* rhombohedral SiTaC2 (No. 166): PBEsol C13 129.1 GPa, C33 580.0 GPa, C44 140.3 GPa, direction-averaged ωp 5.819 eV, intraband plasma frequency ωp (E ∥ ab) 5.544 eV, bare c-axis plasma frequency ωp,c 6.334 eV
* tetragonal PbTiO3 (lead(II) titanate) (No. 99): PBEsol C13 78.82 GPa, C33 54.92 GPa, C44 57.82 GPa, Poisson's ratio (Voigt–Reuss–Hill average) 0.263, longitudinal wave velocity of the polycrystalline aggregate 4.300 km/s, transverse sound velocity vt of the polycrystalline aggregate 2.438 km/s; vs experiment: C13 77 GPa (single crystal, Brillouin scattering), C33 70 GPa (single crystal, Brillouin scattering), C44 69 GPa (tetragonal), Poisson's ratio 0.2 (perovskite, ceramic, approximate)